Calculations on SiC (polytype 3C, space group F-43m, dopant Cd, C-site dopant occupancy 3.12%, concentration 1.5×10²¹ cm⁻³) (neutral dopants on a regular lattice, r2SCAN cell of the dopant-free crystal, SOC off) with LAK on r2SCAN geometries (remark: not checked against measurements; its carriers are neither clearly free nor bound) yield a calculated mean energy of the majority-spin Cd p level in the gap (above the valence band edge) of 1.89 eV, a calculated bottom of the majority-spin Cd p level in the gap (above the valence band edge) of 1.52 eV, a calculated top of the majority-spin Cd p level in the gap (above the valence band edge) of 2.19 eV, a filling of the majority-spin Cd p level in the gap of 100 % and a share on Cd of the majority-spin Cd p level in the gap of 29 %.